Compound	Space group	Functional	Result
NiCrF6	R-3, rhombohedral	DFT (r2SCAN)	magnetic moment 0.0 μB/atom
YIn3N4	P-43m, cubic	DFT (PBEsol)	highest zone-centre vibration of the computed cell 590.7 cm⁻¹
BaRhAl4Si2	P4/mmm, tetragonal	HSE12s	volume 19 Å³/atom
LiAgAl2S4	I-4, tetragonal	r2SCAN+D3(BJ)	lowest optical phonon at the zone centre (negative if imaginary) 67.52 cm⁻¹; mean electronic relative permittivity 4.667; long-wavelength refractive index (mean over directions) 2.160; birefringence (extraordinary less ordinary index) -0.028